Simulation summary

rev-vdW-DF2 predicts that Al(Me-amd)(CH3)2 adsorbed on Al/Cu-terminated η2-CuAl(001) (axes b < c < a) (Me-amd: N,N'-dimethylacetamidinate) has a ΔE<sub>ZPE</sub>,ads of 0.03 eV, an adsorbate net charge from Bader charge analysis of -1.61 e, a work function shift on adsorption at 1 adsorbate per 1.23 nm² of -0.11 eV and a highest adsorbate normal-mode frequency (harmonic approximation) of 3014 cm-1.